First-principles data

harmonic transition-state theory on rev-vdW-DF2 gives the surface reaction MoF$_6$* → MoF$_5$* + F* on silicon-terminated Mo$_3$Si(110) precovered with 3.0 N(CH$_3$)$_2$/nm² (periodic surface cell of 1.35 square nanometres) (remark: this method missed its lab check on clean surfaces' barriers; the layer rearranges into a higher form than its reference, and a lower one may exist; any barrier to entering the layer is left out; may be too fast, as any rise to the separated fragments isn't counted) a log10 of the reaction probability per collision from the gas (300 °C, if the layer doesn't block it) of 0.0.